We ran r2SCAN on an In atom (with a share of the trapped electrons; neighbours O at 2.09, 2.10, 2.23 and 2.37 Å; nearest metal In at 2.81 Å; 1.96 Å from the defect) at an O vacancy (charge 0; the missing O was bonded to 2 In and 1 Zn; nearest metals In at 1.7 Å, In at 2.0 Å, Zn at 2.6 Å, Ga at 3.4 Å and Ga at 3.7 Å) in amorphous InGaZnO4 (remark: not checked against measurements; a learned potential made the glass; with the core hole its sign may differ) and found that its ΔE<sub>B</sub>(In 1s, initial state) with respect to the pristine-film In average is 0.16 eV and its ΔE<sub>B</sub>(In 1s, initial state) with respect to the same site in the defect-free cell is 0.39 eV.